First-principles data

Crystal; Case; Method; Remark; Result
AlN(10-10) with all top-layer Al and N atoms singly terminated by NH2 and H, respectively; etch step *NH + HF(g) → F (held as an anion, near the surface but with no covalent bond to it) + *NH-H (HF splitting its H-F bond), lateral cell size: 0.93 nm²; r²SCAN+rVV10; other bonds change too; ΔE_ZPE for forming the product from the separated reactants 0.09 eV
fluorinated monoclinic ZrO2(-111), with 18.0 F per nm²; ligand transfer F* + HCOOH → HCOO* + HF, which hands HCOO to a top Zr atom (originally bonded to 5 F and 3 O), 1.33 nm² cell; r²SCAN+rVV10; "the product has a lower form; the starting site has a lower form; the surface is metastable, as it has a lower form"; difference in zero-point vibrational energy between the separated products and the separated reactants -0.05 eV
amorphous Si3N4 surface with 4.3 F/nm² and 4.3 NH/nm²; "etch step (*N)SiF3 + CF4(g) → *N(CF3) + SiF4(g) (CF4 breaking the last Si-N back bond; once the site has reacted with 2 HF), initial d(Si-F) = 1.57, 1.58, 1.58 Å and d(Si-N) = 1.67 Å at the reacting Si, 1.67 Å bond broken, cell area 1.16 nm²"; r²SCAN+rVV10; "its edge-sharing tetrahedra may be unusually reactive; one patch of a glass that a learned potential made; one site of one small amorphous model; the surface is metastable, as it has a lower form"; vibrational zero-point energy of the separated products relative to that of the separated reactants -0.02 eV
Ni(100) at zero adsorbate coverage; etch step XeF2(g) → F (on 2 Ni) + XeF (on 2 Ni) (XeF2 breaking its Xe-F bond), in-plane supercell area: 0.96 nm2; r²SCAN+rVV10; -; reaction ZPE change, ΔZPE_rxn (product minus separated reactants) -0.01 eV
bare SrO-terminated tetragonal SrTiO3(001); etch step SF4(g) → F (on 2 Sr) + F (on 3 Sr and 1 Ti) + SF2 (on 2 O and 2 Sr), with the surface's Ti-O, Sr-O and Sr-O parted (SF4 breaking its S-F bond), in-plane supercell area: 1.21 nm2; r²SCAN+rVV10; -; reaction ZPE change, ΔZPE_rxn (product minus separated reactants) -0.01 eV
bare IrO2(110); "etch step *Ir + *OH + HBr(g) → *Ir-Br + H2O(g) (HBr turning OH into H2O; once the site has reacted with 1 HBr), 1.20 nm² cell"; r²SCAN+rVV10; -; difference in zero-point vibrational energy between the separated products and the separated reactants 0.01 eV
Si(100)-(2×1):H with one H on each dimer atom; etch step (*Si)2(*SiH)SiF + F(g) → (*Si)(*SiH)SiF2 + *Si• (F• breaking the Si-Si back bond), in-plane supercell area: 1.18 nm2; r²SCAN+rVV10; -; reaction ZPE change, ΔZPE_rxn (product minus separated reactants) 0.06 eV
amorphous LaAlO3; reaction La-O + HBr → La-Br + H-O of one molecule with one La-O bond, at one 2.67 Å bond picked as typical, with the attacked La bonded to 7 O, and the leaving O to 1 Al and 3 La at angles of 100°, 102° and 103° to the bond; r²SCAN+rVV10; "a learned potential made the glass; other bonds change too; the molecule falls apart with no barrier; includes a lasting rearrangement of the glass"; ZPE correction to ΔE_rxn (relative to the separated gas molecule and glass) 0.17 eV
Ge(111), with one H on each top Ge atom; etch step (*Ge)SiCl3 → *GeCl + SiCl2(g) (SiCl2 leaving), 1.25 nm² cell; r²SCAN+rVV10; -; ΔZPE of reaction to the separated products -0.06 eV
clean (10-10) face of GaN; "reaction H2O(g) → OH* + H* (dissociative adsorption; OH goes to the Ga atom and H to the N atom) at two top atoms that face each other across a trough (bare Ga and bare N), 1.32 nm² simulation cell"; r²SCAN+rVV10; -; difference in zero-point energy between the product and the separated reactants (product minus reactants) 0.09 eV
bare rutile GeO2(110) slab; etch step SF4(g) → F (on 1 Ge) + SF3 (on 1 O) (SF4 breaking its S-F bond), lateral cell size: 1.07 nm²; r²SCAN+rVV10; sensitive to the slab's thickness; ΔE_ZPE for forming the product from the separated reactants 0.04 eV
Ti(0001) surface, no adsorbates or surface termination groups; reaction H2 → H* + H* (dissociative adsorption), 1.19 nm² simulation cell; r²SCAN+rVV10; r2SCAN+rVV10's magnetism here may be an artefact; difference in zero-point energy between the product and the separated reactants (product minus reactants) 0.11 eV